crystal, space group, system, method, remark, minimum incident H ion energy to transfer the threshold displacement energy (any surviving defect) [eV], minimum incident He ion energy to transfer the threshold displacement energy (any surviving defect) [eV], minimum incident B ion energy to transfer the threshold displacement energy (any surviving defect) [eV], minimum incident F ion energy to transfer the threshold displacement energy (any surviving defect) [eV], minimum incident Ar ion energy to transfer the threshold displacement energy (any surviving defect) [eV], minimum incident As ion energy to transfer the threshold displacement energy (any surviving defect) [eV]
Si3N4, -, "recoil event initiated on the nitrogen sublattice, β phase of Si3N4, site off the 3-fold axes coordinated by 3 Si, 182 atoms, T = 0 K, knock-on along [-0.5 1 -0.5 -0.02] at 62° to a bond vector from the site, aimed 0.0 Å wide of the N atom 4.8 Å ahead", r²SCAN molecular dynamics, not checked against measurements; from the kinematics of one head-on collision with a free atom, 113, 41.1, 28.9, 29.1, 36.9, 53.5
Si, Fd-3m, "recoiling Si atom, bonded to 4 Si, 144-atom cell at 0 K, kicked along [-1 -0.32 -0.49], 54° from pointing at a bonded neighbour, on a line that passes 0.6 Å from the Si atom 4.5 Å ahead", r²SCAN molecular dynamics, "not checked against measurements; may be too low, as the damage wasn't relaxed; from the kinematics of one head-on collision with a free atom", 112, 34.3, 18.7, 15.6, 15.5, 18.9
Al2O3, -, "recoil event initiated on the aluminum sublattice, corundum-type, 190-atom simulation cell at 0 K, primary knock-on atom bonded to 6 O, launched towards one of them ~3° off the bond, 3° off the vector to a bonded neighbour, 115° from [0001], aimed 0.1 Å off the centre of the O atom 1.9 Å ahead", r²SCAN molecular dynamics, this method missed its lab check in oxides; from the kinematics of one head-on collision with a free atom, 269, 83.1, 45.8, 38.6, 38.9, 48.0